Formula, Space group, Method, Result
tetragonal NbRuRhAl, I-4m2, r²SCAN, electronic density of states near the Fermi level (within about 0.2 eV) 0.360 states/eV per atom; mean Fermi velocity ⟨vF⟩ 5.335 10⁵ m/s
tetragonal PdAuAgCu, I-4m2, PBEsol, electronic density of states near the Fermi level (within about 0.2 eV) 0.295 states/eV per atom; mean Fermi velocity ⟨vF⟩ 9.195 10⁵ m/s; isotropic shear modulus μ (Hill approximation) 41.74 GPa; E_Hill 115.5 GPa; second-order elastic constant C11 192.2 GPa; second-order elastic constant C12 153.0 GPa